Fe3Ni (space group P63/mmc) was studied in G0W0 from PBEsol, where its electron lifetime at 2 eV (G0W0 on PBEsol) equals 2.1 fs, its electron IMFP at 2 eV from PBEsol-based G0W0 equals 0.6 nm, its electron IMFP at 5 eV from PBEsol-based G0W0 equals 0.9 nm, its hole lifetime at 2 eV (G0W0 on PBEsol) equals 2.4 fs, its hole IMFP at 2 eV from PBEsol-based G0W0 equals 0.4 nm and its λ_maj/λ_min for 2 eV electrons (G0W0/PBEsol) equals 33.0. rhombohedral Nb₃ZrC₄ (space group #166) (start: PBEsol) was studied in G0W0 from PBEsol, where its electron lifetime at 2 eV (G0W0 on PBEsol) equals 7.5 fs, its electron IMFP at 2 eV from PBEsol-based G0W0 equals 3.3 nm, its hole lifetime at 2 eV (G0W0 on PBEsol) equals 12.0 fs, its hole IMFP at 2 eV from PBEsol-based G0W0 equals 8.1 nm and its electron IMFP at 5 eV from PBEsol-based G0W0 equals 1.45 nm. cubic GaRuCo₂ (space group #225) was studied in G0W0 from PBEsol, where its electron lifetime at 2 eV (G0W0 on PBEsol) equals 2.9 fs, its electron IMFP at 2 eV from PBEsol-based G0W0 equals 2.9 nm, its electron IMFP at 5 eV from PBEsol-based G0W0 equals 1.2 nm, its hole lifetime at 2 eV (G0W0 on PBEsol) equals 3.2 fs, its hole IMFP at 2 eV from PBEsol-based G0W0 equals 0.6 nm and its λ_maj/λ_min for 2 eV electrons (G0W0/PBEsol) equals 4.4. B2 RuZr (space group #221) (start: PBEsol) was studied in G0W0 from PBEsol, where its electron lifetime at 2 eV (G0W0 on PBEsol) equals 7.3 fs, its electron IMFP at 2 eV from PBEsol-based G0W0 equals 3.2 nm, its hole lifetime at 2 eV (G0W0 on PBEsol) equals 15.4 fs, its hole IMFP at 2 eV from PBEsol-based G0W0 equals 5.9 nm and its electron IMFP at 5 eV from PBEsol-based G0W0 equals 0.8 nm.